DFT results

Ge(100)(2×1) with two Br atoms per dimer (one on each Ge), etch step (*Ge)2(*GeBr)GeBr + HF(g) → (*Ge)2(*GeBr)GeF + HBr(g) (HF replacing Br), 1.28 nm² surface cell by r2SCAN+rVV10 → Ge-F distance at the transition state (a bond that the reaction forms) 1.96 Å, Br-H distance at the transition state (a bond that the reaction forms) 1.55 Å, F-H distance at the transition state (a bond that the reaction breaks) 1.35 Å, Ge-Br distance at the transition state (a bond that the reaction breaks) 2.84 Å, lower bound on the transition state's imaginary frequency 395 cm-1